compound; space group; case; method; remark; total magnetic moment per cell [μ_B]; maximum atom-resolved spin moment [μ_B]
GaIn5Se5Te; P3m1, trigonal; germanium on the gallium site, substituted fraction x = 1/4; rVV10; doubtful: the moment doesn't fit the electron count, so bands are partly filled on this k-mesh; 0.556; 0.081